Calculated properties

one Pt atom adsorbed on the Ag(111) slab with an applied equibiaxial tensile strain of 3% was studied in r²SCAN+rVV10, where its distance to the nearest Ag atom (at the easiest hop's saddle) equals 2.57 Å, its height above the clean surface's outermost atom (at the easiest hop's saddle) equals 1.79 Å, its Bader charge (at the easiest hop's saddle) equals -0.46 e and its magnitude of its Hirshfeld spin moment (at the easiest hop's saddle) equals 0.00 μB.